compound	symmetry	case	method	remark	result	measured
NaMn₇O₇F	P3m1	+0.8% uniaxial deformation along [0001]	PBE	not the ground state	average volume per atom 14.1 Å³/atom	-
PbZrO₃ (lead zirconium oxide)	Amm2	+3% biaxial strain parallel to (100), zero out-of-plane strain	PBEsol	-	minimum optical phonon frequency ω_min at the Γ point (imaginary modes negative) -68.48 cm⁻¹	-
B2 ruthenium monosilicide	-	-1% uniaxial deformation along [110]	PET-MAD-S 1.6 (machine-learned potential)	without LO-TO splitting	maximum zone-center phonon frequency (no LO-TO splitting) 265 cm⁻¹	-
IrO₂ (iridium dioxide)	-	sheet, biaxially strained in plane by +0.5%	r2SCAN	-	E_vac − EF 6.67 eV	-
Ga₂AlN₃	I-4m2	-	PET-OMat-S+D3(BJ) (machine-learned potential)	-	average volume per atom 11.1 Å³/atom	-
CdHg2Te3	Imm2	-	PBE	doubtful: it includes the strain energy of another functional's geometry	formation energy per atom -0.27 eV/atom	-
SbB₅N₆	Amm2	-	PBE+D3(BJ)	-	average volume per atom 10.5 Å³/atom	-
rock-salt lanthanum monoselenide	Fm-3m	-	CHGNet 0.3.0 (machine-learned potential)	-	Voigt–Reuss–Hill shear modulus 19.37 GPa; Young's modulus E in the Hill approximation 53.32 GPa; C11 132.3 GPa; C12 41.64 GPa; C44 10.04 GPa; Hill-averaged Poisson ratio 0.376	-
MgSO₄ (magnesium sulphate)	I-4	-	HSE06@PBE	-	calculated smallest valence-to-conduction band gap at the same k-point 7.447 eV	-
Ta₂Fe₃Ga	P6₃/mmc	-	PET-OMat-S (machine-learned potential)	-	Voigt–Reuss–Hill shear modulus 89.95 GPa; Young's modulus E in the Hill approximation 233.5 GPa; C11 355.4 GPa; C12 131.8 GPa; C13 113.2 GPa; C33 314.1 GPa	-
SnCdSeTe	R3m	with the lattice vectors of SnZnSeTe	PBEsol	-	DOS within ~0.2 eV of EF 0.251 states/eV per atom; Fermi velocity averaged over the Fermi surface 6.432 10⁵ m/s	-
InGaN₂	Pmn2₁	ε_biax = -1% in the (001) plane	PET-OMat-S (machine-learned potential)	-	strain energy 2.705 meV atom⁻¹; average in-plane normal stress (+ tensile, − compressive) -3.205 GPa	-
Al₃P₂As	P3m1	+1% uniaxial deformation along [0001]	PBEsol	-	average strain perpendicular to the loading direction -0.212 %	-
GeSi₂C₂Sn	Imm2	at 3 GPa	r2SCAN	-	average volume per atom 14.7 Å³/atom	-
Pb₂SbVO₆	Amm2	-	PBEsol	-	length of lattice vector a 8.066 angstrom; cell length b 5.626 angstrom; c lattice constant 5.681 angstrom; density 8.799 g/cm³; avg. NN distance rNN 2.064 angstrom; minimum first-shell distance around O 1.928 angstrom	-
γ′-Fe₂Ni₂N	-	ε_biax = +1.2% in the (001) plane	MACE-MPA-0 (machine-learned potential)	-	strain energy 2.099 meV atom⁻¹; average in-plane normal stress (+ tensile, − compressive) 2.679 GPa	-
SnGeO₂S₂	Cmmm	at 4 GPa	PBE	-	length of lattice vector a 6.562 angstrom; cell length b 8.275 angstrom; c lattice constant 3.391 angstrom; density 5.185 g/cm³; avg. NN distance rNN 2.122 angstrom; minimum first-shell distance around Ge 1.992 angstrom	-
half-Heusler TiNiSi	-	ε_biax = -2.4% in the (110) plane	PBE	-	density 5.336 g/cm³; avg. NN distance rNN 2.363 angstrom; minimum first-shell distance around Ni 2.361 angstrom; first-shell Ni bond distance (max.) 2.415 angstrom; out-of-plane strain normal to (110) 1.549 %	-
zinc-blende gallium(III) phosphide	-	with the lattice vectors of AlP	PBE0	-	calculated smallest valence-to-conduction band gap at the same k-point 3.246 eV	unstrained GaP (F-43m): smallest direct gap 2.76 eV (E0 transition)
SnGe₃Si₁₂	Cm	+2.4% biaxial strain parallel to (100), zero out-of-plane strain	HSE06@PBE	-	calculated smallest valence-to-conduction band gap at the same k-point 1.044 eV	-
Ga₃AlN₄	P-43m	ε_biax = +3% in the (110) plane	PBE	-	average volume per atom 12.3 Å³/atom	-
SrPbTiSnO₆	Pmm2	-	LDA	doubtful	me* 1.57 m0	-
TiZn₂Ge	P4/mmm	-	SevenNet-0 (machine-learned potential)	-	formation energy per atom -0.34 eV/atom	-
Sr₄RhSbO₈	C2/m	+2.25% uniaxial deformation along [010]	PBEsol	-	average volume per atom 14.3 Å³/atom	-
ScInAl₂O₆	P-3m1	at 6 GPa	TPSS	-	me* 0.44 m0	-
Zr₂CrB₂	P4/mbm	ε_biax = +2% in the (001) plane	PBE	not the ground state	length of lattice vector a 6.332 angstrom; c lattice constant 3.368 angstrom; density 6.298 g/cm³; avg. NN distance rNN 2.264 angstrom; minimum first-shell distance around Zr 2.533 angstrom; first-shell Zr bond distance (max.) 2.861 angstrom	-
TiSiC₂	R3m	-	PBEsol	-	density 3.582 g/cm³; avg. NN distance rNN 1.927 angstrom; length of lattice vector a 3.169 angstrom; c lattice constant 15.99 angstrom; ⟨d⟩ from the Ti site to its 4 NNs 2.010 angstrom	-
Pb₄SnSe₅	R-3m	-	PBEsol	-	average volume per atom 29.2 Å³/atom	-
SnGeF8	C2/m	-	r²SCAN+rVV10	-	directional harmonic mean hole mass ⟨1/mh*⟩⁻¹ 3.276 m0	-
wurtzite SiGe	-	-	GFN1-xTB (tight binding)	-	average volume per atom 23.2 Å³/atom	-
Cs2AgSbCl6 double perovskite	Fm-3m	-1% biaxial strain in the (110) plane	PBEsol	-	calculated smallest valence-to-conduction band gap at the same k-point 2.229 eV	-
HfTa₂Nb₂N₅	I4mm	+1.5% biaxial strain parallel to (001), zero out-of-plane strain	SevenNet-0 (machine-learned potential)	-	strain energy 10.69 meV atom⁻¹; average in-plane normal stress (+ tensile, − compressive) 9.791 GPa	-